At the PET-MAD-S 1.6 (machine-learned potential) level, monoclinic Hf₅ZrC₆ (space group C2/m) shows a bulk modulus K of 215 GPa.
According to EAM (force field), L12 Au₃Pt (space group Pm3̄m) has a bulk modulus K of 141 GPa.